Formula, Symmetry, Functional, Result
trigonal ordered CaNi2Sn0.5Si0.5, "P-3m1, #164", r2SCAN meta-GGA, calculated band gap with SOC 0.00 eV
orthorhombic PtAgCs2O4, "Amm2, #38", r2SCAN meta-GGA, "unsigned on-site spin magnetic moment (Pt, w/ SOC) 0.34 μ_B"
tetragonal TiErGe, "P4/nmm, #129", r2SCAN meta-GGA, formation energy from the elements -0.81 eV/atom
monoclinic SiS2, "P2_1/c, #14", r²SCAN+rVV10, calculated energy gap 3.55 eV
monoclinic TiGa2O5, "C2/c, #15", r2SCAN meta-GGA, bulk elastic modulus 219 GPa
tetragonal CoFeLa2Si2, "P-4m2, #115", r2SCAN meta-GGA, MFA critical temperature T_c 634 K; Curie–Weiss temperature -1030 K; spin-wave bandwidth 605 meV
monoclinic Ba4GeSI2, "P2/m, #10", r²SCAN+rVV10, per-atom electron population of the occupied Ba(5p) states 6.0; E_F-referenced center of mass of the occupied Ba 5p partial DOS -14.18 eV; per-atom electron population of the occupied Ge(4s) states 1.7; E_F-referenced center of mass of the occupied Ge 4s partial DOS -6.80 eV; per-atom electron population of the occupied Ge(4p) states 4.5; E_F-referenced center of mass of the occupied Ge 4p partial DOS -0.57 eV
tetragonal ZnIr3Sc4, "I4/mmm, #139", r2SCAN meta-GGA, "resistivity × MFP, worst axis 19.6 ×10⁻¹⁶ Ω m²"
orthorhombic Pt4Ni4V3, "Immm, #71", r2SCAN meta-GGA, per-atom electron population of the occupied V(3d) states 3.9; E_F-referenced center of mass of the occupied V 3d partial DOS -2.24 eV; per-atom electron population of the occupied Ni(3d) states 8.8; E_F-referenced center of mass of the occupied Ni 3d partial DOS -1.89 eV; per-atom electron population of the occupied Pt(5d) states 8.9; E_F-referenced center of mass of the occupied Pt 5d partial DOS -4.32 eV
orthorhombic HgCuSBr, "Pmma, #51", r²SCAN+rVV10, ΔE(VB1–VB2) 0.00 eV
tetragonal Pd6ThY, "P4/mmm, #123", r2SCAN meta-GGA, bare conduction-electron plasma energy E_p 3.94 eV; minimum unscreened ħω_p over polarizations 3.40 eV; lowest volume plasmon energy E_p 0.92 eV; transparency window width above the plasmon energy 0.49 eV; solar absorptance α_s (opaque) 52 %; T_vis of a 10 nm film 16 %
triclinic C18H18AuN6NaO2S6, "P-1, #2", r²SCAN+rVV10, Bader volume averaged over Na sites 8.9 Å^3; Bader volume averaged over Au sites 22.5 Å^3; Bader volume averaged over C sites 9.2 Å^3; Bader volume averaged over O sites 17.9 Å^3; Bader volume averaged over N sites 15.1 Å^3; Bader volume averaged over H sites 6.6 Å^3